Computed values

crystal	system	theory	remark	result
reaction Hf(NH)Cl2* + H* → Hf(NH)Cl* + HCl* on the Hf/N-terminated HfN(100) surface	-	rev-vdW-DF2	this method missed its lab check; the path's real top is probably higher; a lower minimum lies just before the saddle; only an estimate, as no saddle converged; a reactant or product has no intact minimum	activation energy relative to the separately adsorbed reactants 2.84 eV
reaction of adsorbed H2O with adsorbed oxygen to form 2 adsorbed OH on Ir(211) carrying 9.1 preadsorbed O atoms per nm²	1.09 nm² cell	rev-vdW-DF2	this method missed its lab check on clean surfaces' barriers; the layer rearranges into a higher form than its reference, and a lower one may exist; the layer has a lower arrangement that the search missed; the search may have missed a lower arrangement of the layer	activation energy relative to the separately adsorbed reactants 0.27 eV; E_a of the reverse step, with the products adsorbed apart as the reference 0.20 eV
the reaction H2* + F* → HF* + H* on Si-terminated HfSi(210) (axes b < c < a)	-	r2SCAN+rVV10//rev-vdW-DF2	the same calculation in rev-vdW-DF2 missed its lab check	activation energy relative to the separately adsorbed reactants 1.67 eV
reaction W(CH3)6* + O* → W(CH2)(CH3)5* + OH* on the W(110) surface	-	r2SCAN+rVV10//rev-vdW-DF2	the same calculation in rev-vdW-DF2 missed its lab check	activation energy relative to the separately adsorbed reactants 1.21 eV